1. interstitial H at the Σ5 (210)[001] symmetric tilt grain boundary in fcc Cu, one H atom per 0.14 nm² of boundary, pulled along its normal at 0 K with the lateral lattice held, 30-site bicrystal 3.6 Å across at its narrowest with boundaries 12 Å apart, strain counted from the clean bicrystal's length, tension positive: RPBE σ_nn(ε = 0%) -1.8 GPa, σ_nn(ε = 3%) 2.4 GPa, σ_nn(ε = 6%) 5.8 GPa, σ_nn(ε = 9%) 8.5 GPa, σ_nn(ε = 12%) 10.6 GPa, σ_nn(ε = 13.5%) 11.3 GPa
2. fcc Al Σ7 (321)[-111] symmetric tilt GB with Pb substituted for Al, one Pb atom per 0.30 nm² of boundary, pulled along its normal at 0 K with the lateral lattice held, 52-site bicrystal 4.9 Å across at its narrowest with boundaries 14 Å apart, strain counted from the clean bicrystal's length, tension positive: r²SCAN (remark: not fully relaxed; a rearranged structure's, as it has already given way in part) σ_nn(ε = 24%) 4.4 GPa
3. defect-free single crystal of face-centered cubic Ir, pulled normal to (112) at 0 K with the lateral lattice held and no shear, in its smallest cell, which allows no slip, tension positive: GGA-PBEsol σ_nn(ε = 0%) -0.2 GPa, σ_nn(ε = 3%) 19.0 GPa, σ_nn(ε = 6%) 33.2 GPa, σ_nn(ε = 9%) 43.1 GPa, σ_nn(ε = 12%) 49.2 GPa, σ_nn(ε = 15%) 52.2 GPa
4. (20-21)[1-210] symmetric tilt boundary in hexagonal close-packed Ru, pulled along its normal at 0 K with the lateral lattice held, 44-site bicrystal 2.7 Å across at its narrowest with boundaries 13 Å apart, 450 eV cutoff, strain counted from the clean bicrystal's length, tension positive: RPBE σ_nn(ε = 13.5%) 32.0 GPa
5. Cd substituting for Ti at the (11-21)[1-100] symmetric tilt grain boundary in hcp Ti, one Cd atom per 0.25 nm² of boundary, pulled along its normal at 0 K with the lateral lattice held, 36-site bicrystal 5.1 Å across at its narrowest with boundaries 13 Å apart, strain counted from the clean bicrystal's length, tension positive: GGA-PBEsol (remark: a lower structure of the boundary may exist; the cell's two boundaries interact; the boundary hardly binds this guest, so it's unlikely to reach this coverage) σ_nn(ε = 18%) 15.4 GPa, σ_nn(ε = 21%) 16.1 GPa, σ_nn(ε = 22.5%) 16.2 GPa